Calculated properties

| formula | space group | system | functional | calculated smallest direct gap [eV] |
|---|---|---|---|---|
| ordered MgSe0.4Te0.6 | C2/m, #12 | [100], [010] shear strain component = +1.12% | PBE0 | 2.258 |